{"compound": "cobalt platinum nickel silicide CoPtNi2Si4", "space_group": "I4mm", "method": "r2SCAN meta-GGA", "electronic DOS in a window of about ±0.2 eV centered on the Fermi energy [states/eV per atom]": 0.295}
{"compound": "Cs2CuAuC4", "space_group": "P4/mmm", "method": "DFT (PBEsol)", "calculated E_g [eV]": 1.6}